| crystal | space group | system | theory | remark | work function [eV] |
|---|---|---|---|---|---|
| MnFe2Ni3(100) | P4/nmm, tetragonal | slab thickness = 3.5 Å | HSE06 hybrid DFT | doubtful | 4.30 |
| Au4Cu4Ge(001) | I4/mmm, tetragonal | slab thickness = 5.7 Å | rev-vdW-DF2 | - | 4.92 |
| Ta4NbC5 | - | (001)-oriented film, thickness ≈ 9 Å, V substituted for the outermost Ta | r2SCAN meta-GGA | - | 4.05 |
| Mo3Ge2Si4(001) | I4/mmm, tetragonal | slab thickness = 11.9 Å | HSE06 hybrid DFT | - | 4.61 |
| Ag2Cu3 | - | (101)-oriented film, thickness ≈ 8 Å, In substituted for the outermost Ag | r2SCAN meta-GGA | - | 4.17 |
| TaRuAu(110) | I4mm, tetragonal | slab thickness = 11.7 Å | r²SCAN+rVV10+SOC | - | 4.94 |
| Sc2CoSiGe | C2/m | (010) surface, 7.9 Å film | r²SCAN+rVV10 | - | 4.20 |
| Hf4ZrRh(110) | P4/mmm, tetragonal | slab thickness = 6.8 Å | r2SCAN meta-GGA | - | 3.93 |
| Y6MoSb2(10-10) | P-62m, hexagonal | slab thickness = 7.0 Å | DFT-LDA | - | 3.24 |
| MgRu2Al3 | P4/mmm | (101) surface, 11.7 Å film | r²SCAN+D3(BJ)-ATM+SOC | - | 3.88 |
| SrTaIr(100) | P4/nmm, tetragonal | slab thickness = 4.5 Å | GGA-PBEsol | - | 2.58 |
| Ca2LaGa6 | P6/mmm | (10-10) surface, 19.1 Å film | GGA-PBEsol | - | 4.08 |
| NbFeNi2(100) | I4/mmm, tetragonal | slab thickness = 9.0 Å | HSE06 hybrid DFT | doubtful | 4.20 |
| Cr8Ru5 | - | (10-11)-oriented film, ca. 8 Å thick | DFT-LDA | - | 4.77 |
| MgSc2Zn | P4/mmm | (110) surface, 7.0 Å film | r2SCAN meta-GGA | - | 3.69 |
| La2YNi2B2N3(100) | I4/mmm, tetragonal | slab thickness = 5.5 Å | r2SCAN meta-GGA | - | 2.69 |